DFT results

GeBi2S2Te2, sheet, in-plane εxx = εyy = +0.5%
functional: PBEsol
workfunction: 5.31 eV

C, sheet, +1.2% biaxial strain in its plane
functional: LDA
remark: doubtful
workfunction: 4.68 eV

WReO6, sheet, +2.4% biaxial strain in its plane
functional: PBE
remark: doubtful
workfunction: 5.76 eV

TaFeSe4, sheet
functional: PBE
workfunction: 4.74 eV